At the TASK level, Pb3SSe2 (P-3m1, trigonal) (remark: doubtful) shows a conduction-band effective mass of 0.19 mₑ.
At the PBEsol level, TaNbWMo (I4/mmm) (-1.5% biaxial strain in the (001) plane) (remark: without LO-TO splitting) shows a maximum zone-center phonon frequency (no LO-TO splitting) of 257 cm-1.